First-principles data

At the r2SCAN+rVV10 level, Zn2OSe in I-42d shows a net spin moment of 0.00 μB/atom. According to DFT-r2SCAN, tetragonal Lu2Ge2O7 has a net spin moment of 0.00 μB/atom. At the DFT-r2SCAN level, SrNi4Si in Pnma shows a net spin moment of 0.00 μB/atom. According to DFT-r2SCAN, Mn2Sc2O7 in Fd-3m has a net spin moment of 0.55 μB/atom. According to DFT-r2SCAN, CuSc2O4 in P212121 has a net spin moment of 0.00 μB/atom. According to DFT-r2SCAN, Ti2NiGe2 in P21/m (remark: the magnetic order is undecided) has a net spin moment of 0.03 μB/atom. At the DFT-r2SCAN level, Hf2Sn4Nb2O13 in C2 shows a net spin moment of 0.00 μB/atom. According to DFT-PBEsol, MnAs2 in Pnnm has a net spin moment of 0.33 μB/atom. According to r2SCAN+rVV10, Ge3As2Se3 in C2 has a net spin moment of 0.00 μB/atom. According to DFT-r2SCAN, CuScS2 in P63/mmc has a net spin moment of 0.00 μB/atom. According to r2SCAN+rVV10, AlHTe in P212121 has a net spin moment of 0.00 μB/atom. According to DFT-r2SCAN, TiVCrC in P4/nmm has a net spin moment of 0.00 μB/atom. At the DFT-r2SCAN level, Th5FePd14 in C2/m (remark: the magnetic order is undecided) shows a net spin moment of 0.07 μB/atom. At the DFT-r2SCAN level, ScGa3N4 in Cmc21 shows a net spin moment of 0.00 μB/atom. According to r2SCAN+rVV10, Ag2GaIO6 in R3 has a net spin moment of 0.00 μB/atom. According to DFT-r2SCAN, CsSnAs in P63mc has a net spin moment of 0.00 μB/atom. According to r2SCAN+rVV10, Sc2Si2N4Se in P-3 has a net spin moment of 0.00 μB/atom. At the r2SCAN+rVV10 level, CuGe2Sb2 in P-3m1 shows a net spin moment of 0.00 μB/atom. At the DFT-r2SCAN level, Ba5Mo3Tc2O15 in R-3m shows a net spin moment of 0.00 μB/atom. At the r2SCAN+rVV10 level, LaBiPdS5 in Pmmn shows a net spin moment of 0.00 μB/atom. According to DFT-r2SCAN, Pt2GaB2 in P21 has a net spin moment of 0.00 μB/atom. At the r2SCAN+U level, MnO in I-4m2 shows a net spin moment of 0.00 μB/atom. According to r2SCAN+rVV10, Cu4WSe5 in C2221 has a net spin moment of 0.00 μB/atom. At the DFT-r2SCAN level, LaCuO2 in P4/mmm shows a net spin moment of 0.00 μB/atom.